Computed values

| Crystal | Space group | Case | Method | Result |
|---|---|---|---|---|
| Al₂Ga₄P₅As | Pmm2 | under uniaxial strain of -0.5% in the [010] direction | PET-OMAD-S (machine-learned potential) | volume 20.6 Å³/atom |
| Sr2Cl2BrI | R3m | - | PBEsol | mean electron mass 0.35 m_e |